Calculated properties

When MoVFeO7 (space group P-1) is calculated with r²SCAN+U+rVV10, with HSE06's ε∞, the static dielectric constant is 12.

We ran r²SCAN+U, with HSE06's ε∞ on TiFe3Bi3BaO12 (space group R3) and found that its static dielectric constant is 43. Measurements on Bi0.75Ba0.25Fe0.75Ti0.25O3 (alloy) find a static permittivity of 557 (ceramic, doped with 0.1 wt% MnO2).